DFT results

Compound & Space group & Method & Energy of formation [eV per atom] \\
\hline
CdIn2GeO6 & P-6m2 & DFT-PBEsol & -1.38 \\